- Cs₂SbBr₆ in Fm3̄m, No. 225: DFT (r2SCAN) volumetric mass density 4.35 g/cm^3, decomposition energy ΔE_d (compound minus competing phases) -21 meV atom⁻¹, cohesive energy (E_coh) 2.64 eV atom⁻¹, density of states at the Fermi level 0.45 per eV per atom
- FeVO₄ (ferric vanadate) in P31c, No. 159: r²SCAN+U volumetric mass density 2.13 g/cm^3, decomposition energy ΔE_d (compound minus competing phases) 56 meV atom⁻¹ [experiment: FeVO4 (P-1): density 3.6 g/cm³]
- Si₂CN₄ in Pc, No. 7, no spin: DFT (r2SCAN) volumetric mass density 2.29 g/cm^3, cohesive energy (E_coh) 5.93 eV atom⁻¹
- TiBa₃O₅ in I4/mcm, No. 140: DFT (PBE) volumetric mass density 5.52 g/cm^3, decomposition energy ΔE_d (compound minus competing phases) 7 meV atom⁻¹, cohesive energy (E_coh) 5.86 eV atom⁻¹